First-principles data

Q: What does PBEsol give for a (110) slab of SnAgNi₂ (Fm3̄m, cubic) (8.6 Å thick layer)?
A: The average distance from each atom to its closest neighbor is 2.591 angstrom, the z_max − z_min of the slab's atomic positions is 6.979 angstrom and the smallest interatomic separation is 2.558 angstrom.